Simulation summary

(110)-oriented TaNbW2 surface (space group Fm-3m, No. 225), 9.1 Å thin film / r²SCAN+SOC / γ_surf 2.98 J m-2
(001)-oriented SrAu3Sn2 surface (space group C2/m, No. 12), 13.2 Å thin film / LDA (remark: doubtful: it includes the strain energy of another functional's geometry) / γ_surf 0.95 J m-2
(110)-oriented FeRhAl2 surface (space group P4/mmm, No. 123), 6.2 Å thin film / MACE-MPA-0 (machine-learned potential) / γ_surf 1.94 J m-2
(110)-oriented PtNi2CuAl2 surface (space group P4mm, No. 99), 4.1 Å thin film / MACE-MPA-0 (machine-learned potential) / γ_surf 1.38 J m-2
(001)-oriented Ti5Ru6Sb surface (space group Immm, No. 71), 6.5 Å thin film / r2SCAN / γ_surf 2.94 J m-2
(001)-oriented bct elemental tin surface (space group I4/mmm, No. 139), 6.7 Å thin film / r2SCAN / γ_surf 0.15 J m-2 [expt.: Sn (I41/amd): mean surface energy 0.673 J/m² (at melting point, in vacuum, zero creep)]
barium hexafluoronickelate(IV) (space group R-3m, No. 166), (11-20) slab, 7.3 Å thin film / r²SCAN+rVV10 / γ_surf 0.40 J m-2
(11-20)-oriented Ag4CuIn3 surface (space group P3m1, No. 156), 7.7 Å thin film / LDA (remark: doubtful: it includes the strain energy of another functional's geometry) / γ_surf 0.86 J m-2
(010)-oriented Ge2STe surface (space group P21/m, No. 11), 10.0 Å thin film / PBEsol / γ_surf 0.32 J m-2
(100)-oriented Ru3Ir surface (space group Imm2, No. 44), 5.4 Å thin film / r2SCAN / γ_surf 3.54 J m-2
(10-10)-oriented Nb2CoNi3 surface (space group P63/mmc, No. 194), 4.1 Å thin film / HSE06 (remark: doubtful: it includes the strain energy of another functional's geometry) / γ_surf 2.19 J m-2
(010)-oriented In2Ga2P3As surface (space group Cm, No. 8), 6.0 Å thin film / HSE06 / γ_surf 0.64 J m-2